DFT results

| Formula | System | Method | Remark | Bader charge of W (ground state) [e] | Bader charge of W (with the core hole, counting its charge) [e] |
|---|---|---|---|---|---|
| clean (110) surface of tungsten | surface W atom (bonded to 10 W, and to 2 C and Mo of the adsorbate; level with the adsorbate-free surface's top heavy atom) beside the adsorbed product of the step Mo(CO)6 → Mo(CO)5* + CO*, coverage 0.88 per nm² | r2SCAN on r2SCAN+rVV10 geometries | the product may have lower forms | 0.43 | -0.15 |